Computed values

## O vacancy with 2 H atoms added near the interface between SiO2 and the polar faces of GaN, interface 1 between GaN (Ga face, (0001)) and amorphous SiO2, 0.7 Å into the SiO2
DFT-HSE06 results
remark: one site in one model; not checked against measurements
binding energy (positive if bound) relative to 2 separate atoms of interstitial H 3.9 Å into the amorphous SiO2 (Fermi level at mid-gap of GaN): -1.08 eV
binding energy (positive if bound) relative to 2 separate atoms of interstitial H 3.9 Å into the amorphous SiO2 (Fermi level at the CBM of GaN): 1.90 eV